* CaWON2 [P1]: r2SCAN (remark: signs depend on the cell's orientation) NLO coefficient d33 98.7 pm/V, NLO coefficient d31 58.4 pm/V, NLO coefficient d22 -42.4 pm/V, NLO coefficient d32 24.2 pm/V, NLO coefficient d11 15.2 pm/V, NLO coefficient d23 -12.4 pm/V
* C12H22CaO14 [C2]: r2SCAN (remark: signs depend on the cell's orientation) NLO coefficient d22 -0.41 pm/V, NLO coefficient d23 -0.18 pm/V, NLO coefficient d14 0.06 pm/V, NLO coefficient d16 -0.06 pm/V
* NaGaCl4 [P212121]: r2SCAN (remark: signs depend on the cell's orientation) NLO coefficient d14 0.17 pm/V
* MgSnSb2 [I-42d]: r2SCAN (remark: signs depend on the cell's orientation) NLO coefficient d14 256 pm/V
* NaAg(NO2)2 [Fdd2]: r2SCAN (remark: signs depend on the cell's orientation) NLO coefficient d32 -8.10 pm/V, NLO coefficient d31 -2.45 pm/V, NLO coefficient d33 1.62 pm/V
* Ag2CuPO4 [P1]: r2SCAN (remark: signs depend on the cell's orientation) NLO coefficient d12 -18.8 pm/V, NLO coefficient d13 -12.2 pm/V, NLO coefficient d32 -8.39 pm/V, NLO coefficient d14 5.10 pm/V
* SrV2F12 [P-4m2]: r2SCAN (remark: signs depend on the cell's orientation) NLO coefficient d31 -0.42 pm/V
* Tb3GaO6 [Cmc21]: r2SCAN (remark: signs depend on the cell's orientation) NLO coefficient d33 -1.88 pm/V, NLO coefficient d31 1.15 pm/V, NLO coefficient d32 0.88 pm/V
* RbCd(CO3)F [P-6c2]: r2SCAN (remark: signs depend on the cell's orientation) NLO coefficient d22 2.75 pm/V
* CsGaHP3O10 [C2]: r2SCAN (remark: signs depend on the cell's orientation) NLO coefficient d22 0.34 pm/V, NLO coefficient d23 0.30 pm/V, NLO coefficient d14 -0.26 pm/V, NLO coefficient d16 -0.13 pm/V
* BaMg3GeN4 [Cm]: r2SCAN (remark: signs depend on the cell's orientation) NLO coefficient d31 -10.1 pm/V, NLO coefficient d12 -9.65 pm/V, NLO coefficient d13 7.33 pm/V, NLO coefficient d33 -4.23 pm/V, NLO coefficient d32 -1.89 pm/V, NLO coefficient d11 1.49 pm/V
* WS2 [P-6m2]: r2SCAN (remark: signs depend on the cell's orientation) NLO coefficient d22 6.24 pm/V